DFT results

GW (G0W0 from PBE) gives MoW2S6 (P3m1, trigonal) a calculated energy band gap of 1.44 eV.

GW (G0W0 from PBE) gives Mg2ZnO3 (P-3m1) a calculated energy band gap of 5.53 eV.